Calculated properties

RuSi (Pm3̄m), Pt diffusing by the vacancy mechanism, on Si's site, paired with a vacancy of Si; RPBE on r2SCAN geometries (remark: the same calculation in r2SCAN missed its lab check; an upper bound); activation energy for diffusion with a frozen-in vacancy concentration 2.35 eV
Ta₂N (P3̄1m), Sb diffusing by the vacancy mechanism, on Ta's site, paired with a vacancy of Ta; PBEsol on r2SCAN geometries (remark: the same calculation in r2SCAN missed its lab check); activation energy for diffusion with a frozen-in vacancy concentration 2.93 eV
ZrB₂ (P6/mmm), Be diffusing by the vacancy mechanism, on Zr's site, paired with a vacancy of Zr; RPBE on r2SCAN geometries (remark: the same calculation in r2SCAN missed its lab check; may not be converged with the cell's size; an upper bound); activation energy for diffusion with a frozen-in vacancy concentration 4.15 eV
MoN (Pnma), In migration by the vacancy mechanism, on Mo's site, paired with a vacancy of Mo, axes b < c < a; optB86b-vdW on r2SCAN geometries (remark: the same calculation in r2SCAN missed its lab check; the perfect host can distort, which makes this less sure; a structure wasn't relaxed in its final electronic state); activation energy for diffusion with a frozen-in vacancy concentration 2.50 eV
VN (P6̄m2), Cd diffusing by the vacancy mechanism, on V's site, paired with a vacancy of V; RPBE on r2SCAN geometries (remark: the same calculation in r2SCAN missed its lab check; a structure wasn't relaxed in its final electronic state); activation energy for diffusion with a frozen-in vacancy concentration 1.90 eV
Ni₃Si (Pm3̄m), Ca diffusing by the vacancy mechanism, on Ni's site, paired with a vacancy of Ni; r²SCAN (remark: this method missed its lab check); activation energy for diffusion with a frozen-in vacancy concentration 0.68 eV
Mo₃Al (Pm3̄n), Mg diffusing by the vacancy mechanism, on Mo's site, paired with a vacancy of Mo; r²SCAN (remark: this method missed its lab check; an upper bound); activation energy for diffusion with a frozen-in vacancy concentration 2.79 eV
TiAlN₂ (I4₁/amd), N-vacancy-assisted migration of N-site Fe, an ordered alloy; r²SCAN (remark: this method missed its lab check; a lower path may be missing); activation energy for diffusion with a frozen-in vacancy concentration 2.31 eV